First-principles data

r2SCAN gives P on Si's site next to interstitial O in α-quartz SiO2 in P3221 (net spin 0 μB at charge +1 and 1 μB at charge 0, in a metastable form at charge 0) (remark: one vibration describes it poorly; such values missed their lab check) an effective phonon energy at charge +1, +1/0 configuration coordinate of 46 meV and an effective phonon energy at charge 0, +1/0 configuration coordinate of 39 meV.

PBEsol gives a (111) superlattice of rock-salt MgO and ZnO (3 and 1 cation planes in turn, stress-free, space group R-3m) (remark: not checked against measurements) a computed VBM–CBM gap of 3.28 eV.

transition-state theory with Eckart tunneling on ωB97M-V//ωB97X-D3(BJ) gives the gas-phase reaction MoCp2 + Si(OH)(CH3)(OSiH3)2 → MoH(OSi(CH3)(OSiH3)2)Cp2 (second reactant: a molecular model of a silanol beside a methyl; surface modeled: a low-k organosilicate) (remark: not checked against measurements; needs a change of spin, so may be far slower; another path, which needs no crossing of spins, may set the rate) a log10 of the high-pressure-limit rate constant (cm³ molecule⁻¹ s⁻¹) for the singlet pathway at 100 °C of -21.2, a log10 of the high-pressure-limit rate constant (cm³ molecule⁻¹ s⁻¹) for the singlet pathway at 200 °C of -20.4, a log10 of the high-pressure-limit rate constant (cm³ molecule⁻¹ s⁻¹) for the singlet pathway at 300 °C of -19.9 and a log10 of the high-pressure-limit rate constant (cm³ molecule⁻¹ s⁻¹) for the singlet pathway at 400 °C of -19.5.

PBEsol gives diffusion of the pair of substitutional Al and a vacancy on Ta sites along the Σ13 (31-40) twin boundary in WC-type TaN (remark: not checked against measurements; not relaxed in its magnetic state) a lowest-direction migration energy relative to bulk of -0.65 eV and a migration barrier in the easiest direction minus the bulk's, plus the segregation energy of -2.35 eV.

HISS gives a regular Sn-Al bond with added F near the interface of amorphous Al2O3 on SnO(001) (0.7 Å into the SnO from interface 1) (remark: one site in one model; the passivant doesn't stay bonded at the defect; not checked against measurements) a ΔE(passivation) with F2 molecules as the source or sink of atoms, for εF at midgap in SnO (negative values exothermic) of -3.63 eV and a reaction energy for defect + HF → passivated defect + 1/2 H2 (negative if exothermic), Fermi level at midgap of SnO of -0.59 eV.

G0W0@ωB97X-D3(BJ)//ωB97X-D3(BJ) predicts that gaseous AlH2(NHMe) (name: dihydrido(methylamido)aluminium) has a binding energy of occupied level 1, counted from the highest, with levels of like energy grouped of 9.4 eV.

ωB97M-V/C-PCM//B3LYP-D4 gives the Si-Si bond-breaking attack of OH⁻(aq) on the Si(OH)3-Si(SiH3)3 cluster model of silicon (1 M etchant, 3 more waters treated explicitly, associative channel) (remark: this method missed its lab check; in ωB97M-V/SMD it lies below a neighboring minimum, so is no barrier from that side) a ΔG(TS2, Si–Si cleavage) vs. separated reactants at 25 °C of -2.1 kJ mol⁻¹.

PBEsol on r²SCAN+rVV10 geometries gives a w-AlN(0001) parallel-plate capacitor (HfN(110) plates, shorted, V = 0) (8-cation-layer monodomain film, abrupt interfaces, NaCl-type HfN strained to match) (remark: the same calculation in r2SCAN+rVV10 missed its lab check; includes any change in the interface's bonding) an electron barrier change ΔΦn upon polarization switching (away from the electrode minus toward it) of 1.00 eV.

transition-state theory on r²SCAN+rVV10 gives the reaction As-Se + NH3 → As-NH2 + H-Se of one molecule with one As-Se bond in amorphous phase of As2Se3 (at one 2.43 Å bond selected for low transition-state and product energies, attacked As coordinated by 3 Se, leaving Se by 2 As, As–Se–As angle 91°) (remark: not checked against measurements; a learned potential made the glass; may be several orders of magnitude too high; no tunnelling or back reaction) a common logarithm of the rate constant in s⁻¹ at T = 25 °C, given a molecule neighboring the bond of -2.5 and a lg r at 25 °C (reaction frequency r per bond in s⁻¹, gas uptake equilibrated at 1 bar) of -6.6.

r²SCAN-D4/SMD//B3LYP-D4 predicts that water attack that cleaves the Sn–N bond of the oxidized tin nitride surface model Sn(OH)3-NHSn(OH)3 in an aqueous medium (hydrolysis in pure H₂O, 3 explicit waters in addition to the reactants) (remark: this method missed its lab check; the metal has fewer neighbors than in many solids, so may react far more easily than its film; the metal may hold too few waters; ωB97M-V's barriers on metals are below measured ones; forms with a further bridge, which can be much lower, were left out) has a free energy of activation ΔG_act (25 °C, max. rise from reactants or any prior minimum) of 71.4 kJ mol⁻¹ and a base-10 logarithm of the per-bond Eyring rate (s⁻¹) in neat water at 25 °C of 0.3.

r2SCAN predicts that a substitutional N dopant neighboring a substitutional Ge dopant (NC–GeC) in carbon in Fd-3m (in the q = +1 charge state) (remark: such values missed their lab check; one k-point can split like atoms by about 0.3 eV) has a C 1s ΔBE (initial state, defective minus perfect crystal, 3-atom average at 1.9 Å from the defect center) of 2.25 eV, a C 1s ΔBE (initial state, defective minus perfect crystal, 3-atom average at 2.2 Å from the defect center) of -0.07 eV, a C 1s ΔBE (initial state, defective minus perfect crystal, 6-atom average at 2.6 Å from the defect center) of 1.07 eV and a C 1s ΔBE (initial state, defective minus perfect crystal, 3-atom average at 3.1 Å from the defect center) of 0.86 eV.

HSE06 gives a vanadium atom occupying a Ga lattice site in zinc-blende gallium phosphide (lowest formation energy configuration for each q) (remark: not checked against measurements) a relaxation volume in charge state 0 of 2.2 Å3, a slope of the defect formation energy versus biaxial strain in the (001) plane (tensile positive) for charge state 0 of -14 meV/% and a strain derivative of the defect formation energy under uniaxial tension along [110], charge state 0 of -7 meV/%.

optB88-vdW//rev-vdW-DF2 gives the reaction Co(acac)2(g) + CH3CH2OH(g) → Co(s) + CH3CHO(g) + 4 C2H4(g) + 2 CO2(g) (acac: acetylacetonate) (remark: this method missed its lab check, putting depositions too far uphill) an electronic energy change of the reaction, ΔE of 2.89 eV, a reaction Gibbs energy at 200 °C with all gaseous species at partial pressures of 1 bar of -1.28 eV, a reaction Gibbs energy at 300 °C with all gaseous species at partial pressures of 1 bar of -2.06 eV and a reaction Gibbs energy at 400 °C with all gaseous species at partial pressures of 1 bar of -2.82 eV.

PBEsol gives Zn hopping between interstitial positions in wurtzite beryllium oxide (path: the lowest for long-range travel within one plane, charge +2) (remark: not checked against measurements) an activation barrier for hopping of 1.04 eV, a migration volume (positive if pressure raises the barrier) of 0.9 Å3, a slope of migration energy vs. tensile biaxial strain in the (001) plane of 10 meV/%, a minimum strain derivative of the migration barrier over orientations, uniaxial stress along [100] (tensile strain positive) of -1 meV/% and a maximum strain derivative of the migration barrier over orientations, uniaxial stress along [100] (tensile strain positive) of 12 meV/%.

HSE06 on r²SCAN geometries gives an O atom (bonded to 2 In and 1 Ga; to 1 In, 1 Ga and 1 Zn without the defect; 1.88 Å from the defect) at an O vacancy (charge +2; the missing O was bonded to 2 In and 1 Ga; nearest metals Ga at 2.0 Å, In at 2.2 Å, In at 2.5 Å, Ga at 3.3 Å and Zn at 3.6 Å) in amorphous In-Ga-Zn oxide (In:Ga:Zn = 2:1:2) (remark: such values missed their lab check; a learned potential made the glass; includes a lasting rearrangement of the glass) a ¹⁷O quadrupolar coupling constant C_Q of 5.42 MHz.

HSE06 gives the O vacancy neighboring a Ga atom occupying a Zr lattice site (VO–GaZr) in m-zirconia (charge -2, spin 1/2, on the O site with 3 Zr at a mean 2.09 Å, about C1 symmetry, nucleus: Zr with 7 O at 2.04 to 2.27 Å, 3.46 Å from the atom with the most spin) (remark: not checked against measurements) a CQ(⁹¹Zr) of -25.9 MHz and an EFG asymmetry parameter η of 0.75.

harmonic transition-state theory on RPBE//rev-vdW-DF2 predicts that the cleavage of AlCl2* into AlCl* and Cl* on the Al/Cu-terminated (101) surface of θ-phase CuAl2 has a decadic logarithm of the forward rate coefficient in s⁻¹ at 200 °C of 9.2, a decadic logarithm of the forward rate coefficient in s⁻¹ at 300 °C of 9.7, a decadic logarithm of the forward rate coefficient in s⁻¹ at 400 °C of 10.1 and a log₁₀(k_−1/s⁻¹), reverse step, per site with θ = 1 for each reacting adsorbate, T = 300 °C of 8.3.

HSE06 ΔSCF on r²SCAN geometries predicts that a Pb atom occupying a Cd lattice site (PbCd) in zinc-blende cadmium telluride (charge +2, atom: Cd with 4 Te at 2.81 to 2.93 Å, 4.7 Å from the defect) (remark: such values missed their lab check, which had only other elements) has a Cd 3d BE shift vs. pristine crystal of 0.57 eV.

ωB97M-V/SMD//B3LYP-D4 gives the aqueous oxidation of the Ge-H bond of GeH2(SiH3)-H (a cluster model of SiGe) by H2O2 with NH3 (3 further explicit waters, etchant at 1 mol/L, its parts already together, one-step oxidation) (remark: this method missed its lab check) a reactant-complex free energy at 25 °C, referenced to the free reactants of 27.4 kJ mol⁻¹ and a product-complex free energy at 25 °C, referenced to the free reactants of -330.8 kJ mol⁻¹.

PBEsol predicts that Pd hopping between interstitial positions in disilicon dinitride oxide in Cmc21 (path: the lowest for long-range travel along one line, charge +1) (remark: a rival form or path lies close; the supercell may bias an open shell's anisotropy; not checked against measurements) has a slope of migration energy vs. tensile biaxial strain in the (001) plane of -85 meV/% and a slope of the hopping barrier versus tensile strain for uniaxial loading along [100] of -2 meV/%.

r2SCAN gives HfO2 (polar orthorhombic Pca2₁) doped with Gd on 12.5% of the cation sublattice and charge-balanced by vacancies on 3.12% of O sites (in-plane cell vectors of the polar phase's (111) plane scaled by 0% biaxial strain, own orientation of lowest energy, one special quasi-random Hf28Gd4O62 cell) (remark: not checked against measurements) a minimum pseudocubic lattice parameter of 5.087 angstrom, a second-longest pseudocubic lattice parameter of 5.138 angstrom and a pseudocubic long-axis length of 5.266 angstrom.

r2SCAN gives the Mn-H pair (Mn on Mo's site and interstitial H) in Mo in Im-3m (108-site supercell, 1.75 Å apart, sharing 2 host neighbours, H beside 3 Mo) (remark: not checked against measurements; the functionals find different magnetic states; this functional magnetizes the host in some of these cells, perhaps spuriously) a binding energy Eb (positive values indicate an attractive interaction) of 0.276 eV.

harmonic transition-state theory on r²SCAN+rVV10//rev-vdW-DF2 predicts that Ir(CH2CHCH2)3(ads) → Ir(CH2CHCH2)2(CH2CCH2)(ads) + H(ads) on Ir(111) at a CO precoverage of 5.6 nm⁻² (surface cell area 1.61 nm²) (remark: the same calculation in rev-vdW-DF2 missed its lab check on clean surfaces' barriers; the barrier may be too low, as DFT didn't follow the whole path; may be too fast, as any rise to the separated fragments isn't counted) has a decadic logarithm of the forward rate coefficient in s⁻¹ at 200 °C of 8.8, a decadic logarithm of the forward rate coefficient in s⁻¹ at 300 °C of 9.6 and a decadic logarithm of the forward rate coefficient in s⁻¹ at 400 °C of 10.1.

r2SCAN gives a Zn atom occupying an In lattice site neighboring a Ti atom occupying an In lattice site (ZnIn–TiIn) in bixbyite indium oxide (lowest formation energy configuration for each q) (remark: not checked against measurements) a minimum principal component of the elastic dipole tensor for q = 0 (positive = expansive) of -14.4 eV, a median of the three elastic dipole tensor eigenvalues for the defect with charge 0 (positive when the crystal tends to expand) of -9.5 eV and a largest eigenvalue of the defect force-dipole tensor at charge 0 (positive when the defect expands the lattice) of -9.2 eV.

PBEsol on HSE06 geometries gives an Os atom occupying a Ti lattice site (OsTi) in tetragonal strontium titanate (charge -1, spin 1/2, about C4h symmetry, nucleus: Ti with 6 O at 1.85 to 2.02 Å, 3.87 Å from the atom with the most spin, mean of 2 alike) (remark: hardly checked against measurements for such a metal; some of the distortion may be the host's own) an isotropic hyperfine parameter a for ⁴⁷Ti of -0.31 MHz and an A_dip(⁴⁷Ti) (A∥ = A_iso + 2A_dip) of 0.13 MHz.

LC-ωPBE-D3(BJ)/SMD//B3LYP-D4 predicts that the reaction of the H2PO4⁻ anion with Hf(OH)3–OHf(OH)3 (model compound for HfO2) that cleaves the Hf–O linkage in water (with 3 extra explicit water molecules and 1 M etchant, route where the new group first attaches to the metal) (remark: this method missed its lab check; the change with temperature is unreliable; the metal has fewer neighbors than in many solids, so may react far more easily than its film; the metal may hold too few waters; ωB97M-V's barriers on metals are below measured ones; forms with a further bridge, which can be much lower, were left out) has a log10 of the pseudo-first-order Eyring rate constant per bond in s⁻¹ at 80 °C and 1 mol/L etchant of 6.6 and a log10 of the pseudo-first-order Eyring rate constant per bond in s⁻¹ at 160 °C and 1 mol/L etchant of 7.9.

DD-PBE0 on HSE06 geometries predicts that a Mg atom occupying an Al lattice site neighboring a Ca atom occupying an Al lattice site (MgAl–CaAl) in wurtzite aluminum nitride in P63mc (charge -1, spin 1/2, about Cs symmetry, nucleus: Mg with 4 N at 2.00 to 2.08 Å, part of the defect, 2.08 Å from the atom with the most spin) (remark: the isotropic part lacks core polarization) has a ²⁵Mg Fermi contact term a_iso of 3.17 MHz and a ²⁵Mg axial hyperfine parameter b (A∥ = a + 2b) of -0.37 MHz.

r²SCAN with a full core hole gives a hydroxyl's O at interstitial H (charge +1) in InGaZnO4 (amorphous, quench rate = 3 K/ps) (remark: such values missed their lab check; a learned potential made the glass; some sites include a lasting rearrangement of the glass) an average shift in the center of gravity of the O K-edge absorption relative to the same atom without the defect (4 sites with 1 In and 1 Ga nearest neighbors) of 1.27 eV, an average defect-induced shift in the spectral centroid of the O K edge, same atom with and without the defect, for the 3 absorbing sites bonded to 1 In, 1 Ga and 1 Zn of 0.80 eV, an average shift in the center of gravity of the O K-edge absorption relative to the same atom without the defect (3 sites with 1 In and 1 Zn nearest neighbors) of 0.76 eV and an average shift in the center of gravity of the O K-edge absorption relative to the same atom without the defect (4 sites with 1 In and 2 Zn nearest neighbors) of 0.88 eV.

PBEsol on HSE06 geometries gives a Zr atom occupying a Hf lattice site neighboring a Ti atom occupying a Hf lattice site (ZrHf–TiHf) in baddeleyite-type hafnium oxide (charge -2, spin 1, about C1 symmetry, nucleus: Hf with 7 O at 2.05 to 2.27 Å, 3.39 Å from the atom with the most spin) a spin-up minus spin-down electron count in the atom's Voronoi cell of 0.023 electrons.

r²SCAN + T-matrix predicts that La on B's site in cubic BAs in F-43m (neutral, La relaxed off the site) (remark: not checked against measurements; rough, as an atom is too loosely held to be harmonic; its structure depends on the supercell's size) has a lowest resonant phonon-scattering frequency, sharp or broad, from the scattering phase shifts of 1.1 THz.

rev-vdW-DF2 predicts that the reaction Ru(acac)2(CO)2* + O* → Ru(acac)2(CO)* + CO2* on Ru(10-11) (acac: acetylacetonate) (remark: this method puts whole depositions too far uphill) has an energy change of the surface reaction, each species adsorbed on its own of 0.31 eV.

r²SCAN+rVV10//rev-vdW-DF2 gives the dissociation step *Hf(HCl)(NH)Cl3 → *Hf(NH)Cl3 + *HCl on the (100) facet of HfN terminated by both Hf and N (remark: the same calculation in rev-vdW-DF2 missed its lab check; freeing the products takes more than this barrier; only an estimate, as no saddle converged; a reactant or product has no intact minimum) a reaction barrier measured from the adsorbed reactant of 0.32 eV.